Q: What does HSE06 on r2SCAN geometries give for an O atom (neighbours Ga at 1.94 Å (which has 5 O), Zn at 1.95 Å (4 O), In at 2.21 Å (5 O), In at 2.33 Å (4 O); 4.62 Å from the defect) at an O vacancy holding two H (charge +1; as one H on metal and a hydroxyl; the missing O was bonded to 1 In, 1 Ga and 1 Zn; nearest metals Ga at 1.7 Å, Zn at 2.0 Å, Zn at 2.9 Å, In at 3.0 Å and In at 3.6 Å) in low-density a-InGaZnO4 model with ρ = 5.24 g·cm⁻³ (remark: not checked against measurements; a learned potential made the glass)?
A: The A_iso(¹⁷O) is -68.2 MHz, the smallest-magnitude principal value of the ¹⁷O hyperfine tensor is -58.7 MHz, the ¹⁷O hyperfine tensor eigenvalue of second-largest magnitude is -58.8 MHz and the largest-magnitude ¹⁷O A-tensor principal component is -87.1 MHz.